At the rev-vdW-DF2 level, the reaction WBr5(g) + 5/2 HCHO(g) → W(s) + 5/2 CO(g) + 5 HBr(g) (remark: this method missed its lab check, putting depositions too far uphill) shows an electronic reaction energy ΔEr of 1.95 eV, a reaction free energy at 200 °C with each gas at 1 bar of -1.08 eV, a reaction free energy at 300 °C with each gas at 1 bar of -1.61 eV and a reaction free energy at 400 °C with each gas at 1 bar of -2.14 eV.
According to optB88-vdW//rev-vdW-DF2, MoBr4(g) + 12 SiHCl3(g) → MoSi2(s) + 4 SiBrCl3(g) + 6 SiCl4(g) + 6 H2(g) (remark: this method missed its lab check, putting depositions too far uphill) has an electronic reaction energy ΔEr of -2.63 eV, a reaction free energy at 200 °C with each gas at 1 bar of -3.47 eV, a reaction free energy at 300 °C with each gas at 1 bar of -3.60 eV and a reaction free energy at 400 °C with each gas at 1 bar of -3.73 eV.